Calculated properties

When Zr4SnC2Se (P-6m2) is calculated with DFT-PBEsol, the volume is 17 Å³/atom.